ordered In$_{0.5}$Al$_{0.5}$P (010) surface (space group #8), 8.0 Å film by PBE+D3(BJ) (remark: doubtful: it includes the strain energy of another functional's geometry) → surface energy per unit area 0.9 J m-2
ordered KCl$_{0.5}$Br$_{0.5}$ (11$\bar{2}$0) surface (space group #166), 4.6 Å film by CHGNet 0.3.0+D3(BJ) (machine-learned potential) → surface energy per unit area 0.3 J m-2